Computed values

Zr5Sn3 (P6_3/mcm) was studied in PBEsol, where its bulk modulus B_0 equals 114 GPa.

Within PET-OMat-S (machine-learned potential), In2Ga3AlN6 (Pm) is found to have a bulk modulus B_0 of 148 GPa.

Within r2SCAN+rVV10, ScTaO4 (Pnc2) is found to have a bulk modulus B_0 of 189 GPa.

WTaS4 (P-3m1) was studied in PBE+D3(BJ), where its bulk modulus B_0 equals 62 GPa.

Within PBEsol, TaIrCoAl (P4mm) is found to have a bulk modulus B_0 of 243 GPa.

Within PET-OMAD-S (machine-learned potential), In2Al2P3Sb (Cmm2) is found to have a bulk modulus B_0 of 65 GPa.

Within PET-OMat-S (machine-learned potential), CdSn2Se2Te (C2/c) (C2 chemical order, 56% hetero-pairs) is found to have a bulk modulus B_0 of 33 GPa.

ScInAlN3 (Cm) (Cm order with 29% unlike pairs) was studied in PET-MAD-S 1.6+D3(BJ) (machine-learned potential), where its bulk modulus B_0 equals 158 GPa.